First-principles data

ordered Cd₀.₇₅Hg₀.₂₅Se (Pm3̄m, cubic) by HSE03 (remark: doubtful: the cell and its end members may not have kept one structure) => CdSe–HgSe mixing energy (Fm3̄m endmembers as reference) 1.820 meV/atom